When the initial uptake of RuO4 after the inhibitor ethanethiol (100 Pa; a layer with a one-molecule gap in each cell wherever it stays) on bare TiN(100) surface versus an amorphous SiO2 surface with 4.1 OH per nm² (precursor pressure of 10 Pa) is calculated with transition-state theory on rev-vdW-DF2//r²SCAN+rVV10 (no better than guessing on published processes) (remark: this method missed its lab check on sticking probabilities; first steps on ideal surfaces, not a film's selectivity; one patch of a glass that a learned potential made; the limits are for a further step that takes 1 s or no time; the slab has a lower form; this approach missed its lab check on selectivity; uptake on TiN(100) is rough), the lower limit of log10 of the uptake rate on TiN(100) over that on SiO2 (150 °C) is 12.2, the lower limit of log10 of the uptake rate on TiN(100) over that on SiO2 (250 °C) is 10.7, the lower limit of log10 of the uptake rate on TiN(100) over that on SiO2 (350 °C) is 9.6, the upper limit of log10 of the uptake rate on TiN(100) over that on SiO2 (150 °C) is 24.7, the upper limit of log10 of the uptake rate on TiN(100) over that on SiO2 (250 °C) is 23.1 and the upper limit of log10 of the uptake rate on TiN(100) over that on SiO2 (350 °C) is 21.9.